Computed values

At the DFT (PBEsol) level, ordered K₀.₇₅Rb₀.₂₅I (Cmmm) shows a reciprocal of the direction-averaged inverse hole effective mass of 0.999 m₀, a G_Hill of 5.88 GPa, a Hill-averaged Young's modulus of 15.15 GPa, a VRH Poisson's ratio of 0.287 and a speed of sound (longitudinal, polycrystalline) of 2.437 km s⁻¹.

According to DFT (LDA), ZrPbO₄ (Cmmm) has an electron effective mass m* of 0.26 m₀.